cubic BAs (F-43m), interstitial N, charge -1
functional: DFT (r2SCAN)
remark: rough, as an atom is too loosely held to be harmonic
radial force constant of the shortest N–B pair: 33.5 eV/Å²
radial force constant of the shortest N–As pair: 28.1 eV/Å²
radial N–As force constant k_r (2nd closest neighbouring As atom): 2.5 eV/Å²
k_stretch(N–B) for the 2nd–3rd closest B atoms to N: 2.2 eV/Å²